Calculated properties

Within r²SCAN, a (11-20) slab of rhombohedral AuPd2RhMg4 [R-3m, rhombohedral] (11.1 Å thick layer) is found to have a near-Fermi-level density of states (DOS, window half-width ≈ 0.2 eV) of 0.352 states/eV per atom. A (001) slab of monoclinic CuP2 [P2_1/c, monoclinic] (6.9 Å thick layer) was studied in PBEsol, where its surface energy σ equals 1.36 J/m². A (10-10) slab of hexagonal Mg3N2 [P6_3/mmc, hexagonal] (12.0 Å thick layer) was studied in LDA (remark: doubtful: it includes the strain energy of another functional's geometry), where its surface energy σ equals 1.50 J/m². Within SCAN+rVV10, Gd substituting for Ta in alpha-Ta2C [P-3m1] (1 in 18) is found to have a near-Fermi-level density of states (DOS, window half-width ≈ 0.4 eV) of 0.343 states/eV per atom, a spin polarization around the Fermi energy of -8.33 %, a net μ_spin per cell of 7.78 μ_B and a highest spin magnetic moment among all atomic sites of 6.975 μ_B. Within HSE06, a (11-20) slab of hexagonal AgPdZr [P6_3/mmc, hexagonal] (7.1 Å thick layer) is found to have a work function Φ of 3.80 eV. The As_Se defect in kesterite ZnAg2GeSe4 (on 1 of 16 sublattice sites) was studied in r2SCANh, where its theoretical largest spacing between adjacent energy levels near the Fermi level equals 0.742 eV, its theoretical gap between the highest occupied and lowest unoccupied levels equals 0.742 eV, its net μ_spin per cell equals 1 μ_B and its highest spin magnetic moment among all atomic sites equals 0.313 μ_B. The Ni_Al^0 defect in cubic AlNi4U [F-43m, cubic] (24-atom supercell, elemental reference states) was studied in AM05 (remark: doubtful: it includes the strain energy of another functional's geometry), where its formation energy E_f equals 0.06 eV. Ga substituting for B in SrB2PtO6 [R-3] (1 in 8) was studied in WC (remark: doubtful: it includes the strain energy of another functional's geometry), where its ΔE_sub equals 2.50 eV. Within PET-OMAD-S (machine-learned potential), tetragonal CuRh2W [I4/mmm, tetragonal] is found to have an incompressibility of 266 GPa. Within HSE06, monoclinic Ag4Au3 [C2/m, monoclinic] is found to have a theoretical energy gap of 0.00 eV. Within PBEsol, PtAu [P63/mmc] is found to have a formation energy per atom of 0.04 eV/atom. A (10-10) surface slab of Zn2Ni2NbTi (thickness of about 15 Å, with substitution of the outermost Ni by Pd) was studied in HSE06, where its work function Φ equals 4.65 eV.